Simulation summary

formula & space group & case & method & remark & density of states within about 0.4 eV of the Fermi level [states/eV per atom] \\
\hline
Ba$_{2}$Mg$_{4}$SbSn$_{3}$ & P-4m2 & Ge on the Sb site, 1 in 4 & DFT-r2SCAN & doubtful & 0.242 \\